First-principles data

Crystal	Space group	System	Theory	Remark	Result	measured
BaPbTi₂O₆	I4mm	-	PBEsol	-	theoretical VBM–CBM gap 1.91 eV	-
ordered Si₀.₅Ge₀.₃₇₅Sn₀.₁₂₅	P3m1	Ge_Si[0] (next to 4 Ge), pure-element reservoirs, 32-atom supercell	LDA	doubtful: it includes the strain energy of another functional's geometry	ΔE_f -0.12 eV	-
AgAl₃(010) surface	C2/m	d_slab = 5.9 Å	PBE	-	mean NN distance 2.735 Å; slab thickness d between the centres of the outermost atoms 4.226 Å; shortest interatomic contact 2.678 Å	-
AlN	-	thin (10-10)-oriented layer, ca. 14 Å thick	PBE0@PBE	-	theoretical VBM–CBM gap 4.66 eV	-
Hf6C5	C2/m	-	PBEsol	-	a 5.648 Å; unit-cell parameter b 9.766 Å; unit cell dimension c 5.651 Å; density 12.78 g/cm³; mean NN distance 2.231 Å; β angle of the conventional unit cell 109.5 °	-
LiBiPb₂O₆	R3	Zr_Pb (site 2 of 2), 1 out of 6	rev-vdW-DF2	doubtful: it includes the strain energy of another functional's geometry	substitution energy E_sub -7.55 eV	-
TiNi₂AuZn₂	P4mm	-	PBE	-	density of states N(E) averaged over approximately E_F ± 0.4 eV 0.729 states/eV per atom; DOS spin polarization near E_F 7.58 %	-
AlCu	C2/m	-	PBEsol	-	density of states N(E) averaged over approximately E_F ± 0.2 eV 0.307 states/eV per atom; Fermi-surface average of v_F 9.565 10⁵ m/s	-
Fe2CoNi	Imm2	(100) surface, 6.2 Å film	PBE	-	work function 4.24 eV	-
ordered W₀.₂₅Mo₀.₇₅C	Imm2	Ti_W, 1 out of 4	PBEsol	-	density of states N(E) averaged over approximately E_F ± 0.4 eV 0.281 states/eV per atom	-
GeSi₂N₄	P2₁/m	-	PBEsol	doubtful: it includes the strain energy of another functional's geometry	E_f -0.96 eV per atom	-
Ba₂FeTaO₆	P4/mmm	-	AM05	-	largest single-site spin moment (m_max) 3.509 μ_B	-
BaSrZrTiO6	Pmmm	-	PBEsol	-	density 5.738 g/cm³; mean NN distance 2.161 Å; a 4.075 Å; unit-cell parameter b 5.713 Å; unit cell dimension c 5.719 Å; avg. distance from Ba to its 12 NNs 2.879 Å	-
CV₂	P-3m1	-	PBE	-	density of states N(E) averaged over approximately E_F ± 0.2 eV 0.538 states/eV per atom; Fermi-surface average of v_F 2.216 10⁵ m/s	-
HfZrTiN₃	P3m1	P_N (next to 3 Ti and 3 Zr), 1 out of 12	LAK	-	density of states N(E) averaged over approximately E_F ± 0.4 eV 0.331 states/eV per atom	-
CuO(101) surface	P4₂/mmc	d_slab = 10.1 Å	PBEsol	-	work function 5.51 eV	CuO (C2/c): work function 5.34 eV (photoemission)